compound & system & theory & remark & result \\
\hline
low-density amorphous InGaZnO4 (5.53 g/cm³) & O atom (bonded to 2 In, 1 Ga and 1 Zn; 3.49 Å from the defect) at interstitial H (charge +1; as a hydroxyl; nearest metals Ga at 2.5 Å, In at 2.7 Å, In at 2.7 Å, In at 2.8 Å and Zn at 3.1 Å) & r2SCAN & not checked against measurements; a learned potential made the glass; without the cell's charged background, about 0.2 eV higher per unit of positive charge; with the core hole its sign may differ & O 1s XPS binding energy shift (initial-state approximation) referenced to the mean of all O sites in the defect-free film 0.50 eV; O 1s binding energy shift without final-state effects, relative to the same atom in the absence of the defect 0.00 eV \\
the reaction HCHO* → CH2* + O* on Si-terminated C49-TiSi2(021) (axes a < c < b) & - & rev-vdW-DF2 & this method missed its lab check & apparent activation barrier, referenced to the gas-phase reactant -1.35 eV \\
amorphous In-Zn oxide (In:Zn = 1:3) & O atom (bonded to 1 In and 3 Zn; 3.91 Å from the defect) at an O vacancy (charge +2; the missing O was bonded to 1 In and 3 Zn; nearest metals Zn at 2.0 Å, Zn at 2.3 Å, In at 2.6 Å, Zn at 2.7 Å and Zn at 3.3 Å) & r2SCAN & such values missed their lab check; a learned potential made the glass & ¹⁷O QCC (C_Q) 0.83 MHz; η (EFG) 0.70 \\
otherwise chlorine-covered silicon (001)-(2×1) surface & reaction H* + H* → H2(g) (recombinative desorption) at the two atoms of one dimer (Ge-H and Ge-H), lateral cell area of 2.36 nm² & r²SCAN+rVV10 & - & ZPE correction to E_a -0.12 eV; zero-point correction to ΔE_rxn, to the separated products -0.14 eV \\
amorphous Ga-Zn-O with Ga:Zn = 1:5 & Zn atom (bonded to 4 O; 2.73 Å from the defect) at interstitial H (charge +1; as a hydroxyl; nearest metals Zn at 2.3 Å, Zn at 2.4 Å, Zn at 2.5 Å, Zn at 2.7 Å and Zn at 3.0 Å) & r2SCAN & not checked against measurements; a learned potential made the glass; without the cell's charged background, about 0.2 eV higher per unit of positive charge; with the core hole its sign may differ & Zn 1s XPS binding energy shift (initial-state approximation) referenced to the mean of all Zn sites in the defect-free film 0.08 eV; Zn 1s binding energy shift without final-state effects, relative to the same atom in the absence of the defect 0.17 eV \\
non-crystalline In–Ga–Zn oxide with [In]:[Ga]:[Zn] = 5:1:6 & O atom (bonded to 2 In, 1 Ga and 1 Zn at 1.92 to 2.25 Å), quenched sample no. 2, free of defects & r2SCAN & such values missed their lab check; a learned potential made the glass; the sign means little, as η is near 1 & ¹⁷O QCC (C_Q) 2.86 MHz; η (EFG) 0.97 \\
(La, Nb)-codoped t-HfO2 (P42/nmc) with dopants on 3.12% and 3.12% of cation sites, respectively & cell and ions relaxed to zero stress, single Hf30LaNbO64 SQS cell & PBEsol & not checked against measurements; the tetragonal cell is distorted, and is tetragonal only on average & ε_∞ (mean) 5.15 \\
the aqueous equilibrium [Al(H2O)6]³⁺ + C6H5O⁻ ⇌ [Al(C6H5O)(H2O)5]²⁺ + H2O & ligand, in any protonation state: phenolate & PBE0-D3(BJ)/SMD//B3LYP-D4 with no outer waters & the same calculation in ωB97M-V/SMD missed its lab check; the method's mean absolute error on like measurements is 8.8 log units & log10 K_assoc at T = 25 °C 16.3 \\
H3O⁺-mediated Si–N bond hydrolysis in Si(CH3)(OH)2–NHSiH3 (SiCN cluster model) in aqueous solution & microsolvated by 3 extra waters, 1 mol/L etchant, associative route & ωB97M-V/SMD//B3LYP-D4 & this method missed its lab check & reactant complex (RC) electronic energy relative to infinitely separated reactants -58.9 kJ/mol; electronic energy of the first transition state (Si-O bond formation) relative to the separated reactants -39.4 kJ/mol; electronic energy change on forming the intermediate adduct from the isolated reactants -55.9 kJ/mol; relative electronic energy of transition state 2 (Si-N scission and H transfer, separated reactants as zero) -37.2 kJ/mol; E_el(product complex) − E_el(separated reactants) -105.5 kJ/mol \\
Ru(0001), with a quarter layer of O in hcp hollows (2×2) & surface O atom (bonded to 3 Ru, and to Si of the adsorbate; 0.2 Å above the adsorbate-free surface's top heavy atom) beside reacted SiHMe3 (split into C3H9Si (on O) and H (on Ru)), coverage 0.99 per nm² & r²SCAN ΔSCF on r²SCAN+rVV10 geometries & its lab check passed, but had no case like this; other products may be lower & oxygen 1s electron binding energy below the Fermi level after calibration against a single experimental peak 531.22 eV \\
aqueous Si(OH)3-F + H2O reaction (Si-F cleavage) & microsolvated by 3 additional waters, in pure water, associative channel & PBE0-D3(BJ)/SMD//B3LYP-D4 & this method missed its lab check; the change with temperature is unreliable & log10 k (Eyring, per bond, k in s⁻¹, 80 °C, pure water) 0.3; log10 k (Eyring, per bond, k in s⁻¹, 160 °C, pure water) 0.9 \\
pair of neutral Li and Sr atoms in vacuum & Φ = V/V_C, with V_C the bare-nucleus Coulomb repulsion, lowest electronic state found & scalar-relativistic r²SCAN & not checked against measurements & Coulomb screening function at an internuclear distance of 1.4 Å 0.00769; Coulomb screening function at an internuclear distance of 1.5 Å 0.00608; Coulomb screening function at an internuclear distance of 1.6 Å 0.00492; Coulomb screening function at an internuclear distance of 1.8 Å 0.00348; Coulomb screening function at an internuclear distance of 2 Å 0.00248; Coulomb screening function at an internuclear distance of 2.2 Å 0.00172 \\
reaction Rh(cod)(Cp)* → Rh(cod)* + (Cp)* on Rh(111) precovered with 5.1 O per nm² & 1.57 nm² cell, cod: 1,5-cyclooctadiene & harmonic transition-state theory on RPBE//rev-vdW-DF2 & the saddle is mainly another motion than the bond's breaking; may be too fast, as any rise to the separated fragments isn't counted; the reactant is unbound in this method, so this means little & 200 °C forward rate constant, log10(k/s⁻¹) 6.0; 300 °C forward rate constant, log10(k/s⁻¹) 7.1; 400 °C forward rate constant, log10(k/s⁻¹) 7.8 \\
clean monoclinic ZrO2(-111) & ordered monolayer of the alcohol C18H38O (R-OH → RO* + H*, R = octadecyl, H* on a surface anion), coverage 2.25 molecules nm⁻², 1 per surface cell & optB88-vdW on rev-vdW-DF2 geometries & not checked against measurements & SAM formation energy per molecule vs the unfunctionalized surface and gas-phase precursor (negative if exothermic) -3.49 eV \\
HCOO* dissociation to HCO* + O* at the (111) surface of copper & - & rev-vdW-DF2 & not checked against measurements & energy of reaction with all species adsorbed separately 1.80 eV \\
rearranged form of bare monoclinic HfO2(001), after replacing 8.5 O per nm² by S & reaction O(surface) + H2S(g) → S(surface) + H2O(g), A = 1.05 nm² per surface cell & HSE06//r²SCAN+rVV10 & not checked against measurements; a rebuilt layer, which a real surface needn't reach & mean energy of reaction for building up this coverage from zero 0.24 eV; average reaction energy from 5.7 per nm² to this coverage 0.80 eV \\